{"formula": "TaHf2C2", "sg": "C2/c, monoclinic", "case": "carbon interstitial", "xc": "r²SCAN", "binding energy of a single interstitial C atom [eV]": 2.16, "V(host + one C atom) − V(host) [Å^3]": -0.2, "ΔM_tot of the cell on adding one C atom [μ_B]": 0.00}